DFT results

WMoZrO₈ (space group P3m1) | r²SCAN+D3(BJ) (remark: doubtful: it relaxed to a cell whose proportions differ from the given one's by over 8%) | ΔE_mix vs. P-3m1 ZrMo₂O₈ and P-3m1 ZrW₂O₈: 0.263 meV/atom